Simulation summary

S diffusion along the coincidence interface of Rh(111) with N-terminated WC-type TaN(0001), matched at 16:13 surface cells, rotated by 13.9°, TaN strained by 1.5% and 1.5% by r2SCAN (remark: this method missed its lab check; an idealized interface) → energy barrier for migration along [-101] of the pair formed by S on a Rh site and a Rh vacancy 1.51 eV, energy barrier for migration along [1-21] of the pair formed by S on a Rh site and a Rh vacancy 1.51 eV
S diffusion in fcc Rh along the Σ3 (112) symmetric tilt grain boundary with tilt axis [1-10] by RPBE (remark: the same calculation in r2SCAN missed its lab check) → energy barrier for migration along [1-10] of the pair formed by S on a Rh site and a Rh vacancy 0.69 eV, energy barrier for migration along [11-1] of the pair formed by S on a Rh site and a Rh vacancy 0.93 eV, diffusion barrier of the S interstitial or interstitialcy along [1-10] 0.71 eV, diffusion barrier of the S interstitial or interstitialcy along [11-1] 2.52 eV